Computed values

Zr3Ti3N (space group P1) by DFT-r2SCAN => density of states within about 0.2 eV of the Fermi energy 0.889 states/eV per atom
ordered Ga$_{0.625}$Al$_{0.375}$As$_{0.125}$Sb$_{0.875}$ (space group Pmm2, no. 25) by DFT (LDA) => electron effective mass m* 0.12 m₀